Calculations on single In atom on suspended pristine single-layer 1H-WSe2, 4% biaxial tension applied (at the transition state for crossing the sheet) with r2SCAN+rVV10 yield a distance from the sheet's mid-plane of 1.73 angstrom, a Bader charge of In of 0.86 e, a Hirshfeld spin moment of In of 0.07 Bohr magnetons, a net spin magnetization of 1 Bohr magnetons, a shortest In–Se interatomic distance of 2.43 angstrom and a shortest In–W interatomic distance of 2.66 angstrom.
With r2SCAN+rVV10, we obtain for one Cl atom on free-standing graphene with a divacancy whose 4 rim atoms are replaced by O (at the transition state for passing through) (remark: bonds of the sheet break open) a distance from the midplane of the sheet of 2.00 angstrom, a Bader charge on Cl of -0.13 e, an atomic magnetic moment of Cl, integrated over the PAW sphere of 0.00 Bohr magnetons, a shortest distance between the guest Cl and the C atoms of the sheet of 1.72 angstrom, a maximum displacement magnitude u_max among sheet atoms of 2.14 angstrom and a sheet deformation energy of 4.01 eV.
Calculations on an isolated selenium atom on freestanding graphene with a one-ring, six-atom nanopore whose 6 rim carbons are replaced by oxygen (at the top of the permeation barrier) with r2SCAN+rVV10 yield a distance from the midplane of the sheet of 0.00 angstrom, a Bader charge on Se of 0.00 e, an atomic magnetic moment of Se, integrated over the PAW sphere of 1.14 Bohr magnetons, a shortest distance between the guest Se and the O atoms of the sheet of 2.85 angstrom, a maximum displacement magnitude u_max among sheet atoms of 0.02 angstrom and a sheet deformation energy of 0.02 eV.
With r2SCAN+rVV10, we obtain for one Br atom on free-standing graphene with a single C vacancy whose 3 rim atoms are replaced by N (at the transition state for passing through) (remark: bonds of the sheet break open) a distance from the midplane of the sheet of 0.89 angstrom, a Bader charge on Br of 0.70 e, an atomic magnetic moment of Br, integrated over the PAW sphere of 0.00 Bohr magnetons, a shortest distance between the guest Br and the C atoms of the sheet of 1.83 angstrom, a shortest distance between the guest Br and the N atoms of the sheet of 1.84 angstrom and a maximum displacement magnitude u_max among sheet atoms of 1.22 angstrom.